Computed values

DFT (r2SCAN) predicts that Ni1 Si8 Ti4 Zr3 (No. 6) has an a-axis length of 5.129 Å, a unit-cell edge length b of 3.712 Å and a unit cell dimension c of 13.05 Å.

DFT (r2SCAN) predicts that Al2 Pt1 V1 (No. 123) (remark: doubtful: the average over energy may be far from the value at the Fermi level itself, and can even change the other way) has a density of states N(E) averaged over approximately EF ± 0.4 eV of 0.583 states/eV per atom.